formula, space group, system, method, work function [eV]
(101̄1)-oriented trigonal Hf₆CN₂ surface, P3̄1m, "Hf termination above N, Hf, Hf and C", r²SCAN, 3.05
(101)-oriented tetragonal HfNiCuSi₂ surface, I4̄m2, Hf termination above Ni, r²SCAN, 3.52
(101̄0)-oriented hexagonal SrHgPb surface, P6₃mc, a half layer of Sr termination above HgPb, r²SCAN, 2.37
(001)-oriented tetragonal NdRh₂P₂ surface, P4/nmm, a half layer of P termination above 2 Rh, r²SCAN, 4.80